When Au₉AgIn₂ (I4/mmm) (ordered I4/mmm structure with 67% unlike-atom pairs) is calculated with r2SCAN, the volume is 18.1 Å3/atom. When AgCu₇ (P-6m2) (P = 12 GPa) is calculated with PBEsol, the density of states N(E) averaged over approximately EF ± 0.2 eV is 0.311 states/eV per atom. We ran PBEsol on Pb4Si3 (R3m) and found that its density of states N(E) averaged over approximately EF ± 0.4 eV is 0.353 states/eV per atom. When Rb₂ReF₆ (P-3m1) is calculated with AM05, the magnetization M is 0.33 Bohr magnetons per atom. We ran PBEsol+DMFT on RhSeSO₈ (Cm) (P = 8 GPa) and found that its calculated electronic band gap is 0.53 eV. When beta-gallium sesquioxide (C2/m) is calculated with PBE0@PBE, the calculated minimum direct band gap is 4.739 eV. Experiment gives it a smallest direct gap of 4.76 eV (β, monoclinic). When TiRhCu₂ (I4/mmm) (uniaxial ε_[100] = +3%, ε⊥ = 0) is calculated with BLYP, the density of states N(E) averaged over approximately EF ± 0.2 eV is 0.508 states/eV per atom, the average band velocity magnitude at EF is 3.392 10⁵ m/s, the strain energy per atom is 7.521 meV/atom and the uniaxial stress (tension positive) is 5.655 GPa. When PdAu (Pm-3m) is calculated with HSE12s, the calculated electronic band gap is 0.00 eV.